{"formula": "Fe4 S2 Se1 Te1", "sg": "P4mm", "xc": "r²SCAN-L", "remark": "doubtful: it includes the strain energy of another functional's geometry", "enthalpy of mixing ΔH_mix from the P4mm end members Fe₂SSe and Fe₂STe [meV per atom]": -0.571}